First-principles data

Crystal & Symmetry & Case & Method & Strain normal to the (0001) plane [%] \\
\hline
MoWS$_4$ & P-6m2, No. 187 & under biaxial strain of -1% in the (0001) plane & PBE+D3(BJ) & 0.341 \\
Janus SnSSe & P3m1, No. 156 & under biaxial strain of +1.5% in the (0001) plane & PBE+D3(BJ) & -1.623 \\